First-principles data

PBE predicts that In2GaP2As in Imm2 (-0.75% biaxial strain in the (001) plane) has a cell volume per atom of 25.3 Å³ per atom. PET-OMat-S (machine-learned potential) predicts that SrZn2Ag in P4/mmm has a bulk modulus K of 42 GPa. BLYP gives cubic Ba2ZnTeO6 in Fm-3m (+1% biaxial strain in the (001) plane) (remark: doubtful) a hole eff. mass (directional harmonic avg.) of 1.258 m₀. PBEsol predicts that tetragonal CaF2 (calcium fluoride) in P4/mmm has an energy relative to the Pnma phase of 198.0 meV atom⁻¹. PBE+U predicts that tetragonal Gd2Zr2Co4Ge7 in I4/mmm has an E_f of -0.56 eV/atom. SevenNet-l3i5 (machine-learned potential) gives orthorhombic SrGa2In2 in Imm2 (-2.4% biaxial strain in the (010) plane) a cell volume per atom of 25.5 Å³ per atom. PET-OMat-S (machine-learned potential) gives trigonal Cr5Te8 in P-3m1 a cell volume per atom of 25.2 Å³ per atom. PET-OMat-S (machine-learned potential) predicts that Ga2PAs in R3m (on the lattice of In2PAs) (remark: without LO-TO splitting) has a highest Γ-point phonon frequency of 254 cm-1. PBEsol predicts that tetragonal Cd2SeS in P-4m2 (-0.75% biaxial strain in the (001) plane) has a computed band gap Eg of 0.67 eV. PBEsol gives orthorhombic In4Ga4As7Sb in Amm2 (-2.4% uniaxial strain along [100]) a distance from gallium to the furthest atom in its first coordination sphere of 2.589 Å and a mean transverse strain ε_trans of 0.628 %. SevenNet-0 (machine-learned potential) gives orthorhombic AgCu2Sn in Amm2 (remark: without LO-TO splitting) a highest Γ-point phonon frequency of 192 cm-1. PBEsol predicts that orthorhombic LaAlO3 (LAO) in Imma has a unit-cell parameter a of 5.339 Å, a unit-cell edge length b of 7.539 Å, a c of 5.362 Å, a density of 6.583 g/cc, a mean nearest-neighbour distance of 2.010 Å and a minimum first-shell distance around La of 2.451 Å. As measured, LaAlO3 (pseudocubic perovskite, R-3c) has a density of 6.51 g/cm³ (single crystal, 298 K). PBE gives ScLuS3 in R-3c a hole eff. mass (directional harmonic avg.) of 0.388 m₀. MS2 predicts that rhombohedral Ga2CS in R3m (-1% uniaxial strain along [0001]) has a hole eff. mass (directional harmonic avg.) of 0.283 m₀, a total energy per atom referenced to zero strain of 0.876 meV atom⁻¹ and an axial stress under uniaxial loading (tensile positive) of -1.469 GPa. rSCAN gives halite (sodium chloride) an E_f of -2.08 eV/atom. In the lab, it shows a formation enthalpy of -411.15 kJ/mol (298.15 K). LDA predicts that trigonal SnSi5 in P3m1 has a cell volume per atom of 21.8 Å³ per atom.